LiNb10O18 [P21/c] | r2SCAN | calculated band gap: 0.00 eV